First-principles data

* Ge(001)–GeO₂ interface, Ge atom (bonded to 1 O at 1.82 Å and 2 Ge at 2.44 to 2.47 Å; 2.0 Å from the defect's centre; 0.8 Å into the Ge from the interface) at interstitial H (charge -1; 1.0 Å into the amorphous GeO2 from the interface) in a stack: HSE06 ΔSCF (remark: atoms' shifts narrowly missed their lab check; one small model of the interface; includes a wider rearrangement of the stack; atoms move off their sites; the H stays a proton, with its electrons on the stack's own atoms) Ge 2p core-level shift relative to the mean binding energy inside defect-free Ge -0.89 eV
* α-Al2O3 (space group R-3c), Ge on Al's site next to La on Al's site, charge +1, atom: Ge with 6 O at 1.88 to 1.93 Å, part of the defect: PBEsol ΔSCF on r2SCAN geometries (remark: such values missed their lab check) Ge 2p core-level binding energy shift relative to substitutional Ge on the Al site in charge state +1 -0.29 eV
* Al2O3 on Ge(001), Ge atom (bonded to 1 O at 1.84 Å and 3 Ge at 2.49 to 2.55 Å; 0.0 Å from the defect's centre; 0.3 Å into the Ge from the interface) at a Ge dangling bond (backed by three Ge) (charge +1; 0.3 Å into the Ge from the interface) in a stack: r2SCAN ΔSCF on HSE06 geometries (remark: atoms' shifts narrowly missed their lab check; one small model of the interface; includes a wider rearrangement of the stack; a final state kept from drawing electrons into an empty level) Ge 2p binding energy shift with respect to the same atom without the defect 1.13 eV